4H-silicon carbide, Cᵢ-Nᵢ associate, 4H polytype, charge 0, spin 1/2, about C1 symmetry, nucleus: N with 1 C at 1.43 Å and 2 Si at 1.65 to 1.72 Å, part of the defect, 2.22 Å from the atom with the most spin; HSE06 (remark: this charge is never the stable one); isotropic part of the nitrogen-14 hyperfine tensor: -0.01 MHz; b(¹⁴N) in A∥ = a + 2b: -0.29 MHz; spin-up minus spin-down electron count in the atom's Voronoi cell: 0.011 electrons; p-orbital spin population in the atom's PAW sphere: 0.003 electrons
an O vacancy near the interface of amorphous SiO2 on amorphous InGaZnO4, 6.4 Å into the amorphous InGaZnO4 from interface 1, total charge +2, reaction: H in the O vacancy + H on a nearby anion → the vacancy + H2; HISS (remark: one path at one site in one model; not checked against measurements); reverse barrier: 0.45 eV
the gas-phase dissociative electron attachment e⁻ + TaHCl3 → TaCl3⁻ + H; PBE0-D3(BJ)//ωB97X-D3(BJ) (remark: not checked against measurements; a ground state's spin is unsure); thermodynamic threshold energy at 0 K: 1.38 eV
near-interface Ga dangling bond with three N back-bonds at SiO₂ on both polar faces of GaN, 0.7 Å into the GaN from interface 1, the Ga face, (0001), of GaN against SiO2, total charge 0, reaction: Ga-H + HF → Ga-F + H2; r2SCAN + transition-state theory with a kT/h prefactor (remark: one path at one site in one model; the H2 is bound to the site; an end point may not be fully relaxed; more than one step, with one saddle converged; not checked against measurements); log10 of the ZPE-corrected forward rate constant in s⁻¹ at 125 °C: 9.5; log10 of the ZPE-corrected forward rate constant in s⁻¹ at 400 °C: 11.1
adsorbed ZrCl₄ on bare Ni(111), adsorbed as the whole molecule, 1.20 per square nanometre; vdW-DF2; d_min(Zr_ads-Ni_surf): 2.37 angstrom
isolated slab with 6 metal-atom layers built from bulk non-polar Pbcn ZrO₂ in the (100) orientation, 1 adsorbed H₂O per face per 29 Å² surface unit cell, indices based on a 5.0 × 5.6 × 5.2 Å unit cell; HSE06 on r2SCAN+rVV10 geometries (remark: not checked against measurements); parent bulk phase energy with the monoclinic (P21/c) bulk set to zero: 112.1 meV per cation
otherwise clean InP(001) with the (2×4) mixed-dimer reconstruction, reaction H* + H* → H2(g) (recombinative desorption) at the two atoms of one dimer (In-H and P-H), 2.77 nm² surface cell; transition-state theory on RPBE//r2SCAN+rVV10 (remark: r2SCAN+rVV10 missed its lab check on barriers); common logarithm of the reaction rate constant over the barrier (s⁻¹) at T = 400 °C: 3.8; common logarithm of the reaction rate constant over the barrier (s⁻¹) at T = 550 °C: 5.5; common logarithm of the reaction rate constant over the barrier (s⁻¹) at T = 700 °C: 6.7
NiPdTe (Pnma), r2SCAN structure, axes b < c < a; PBEsol + Boltzmann transport with a constant mean free path (remark: the same calculation in r2SCAN missed its lab check); normal Hall coefficient at 295 K (low field along a, negative for n-type conduction): -2.26 ×10⁻¹⁰ m³/C; normal Hall coefficient at 295 K (low field along b, negative for n-type conduction): -3.05 ×10⁻¹⁰ m³/C; low-field ordinary Hall coefficient RH at 295 K for B ∥ c: 0.772 ×10⁻¹⁰ m³/C; ordinary Hall coefficient R0 in the weak-field limit at 295 K, averaged over directions (negative for electron-like carriers): -1.51 ×10⁻¹⁰ m³/C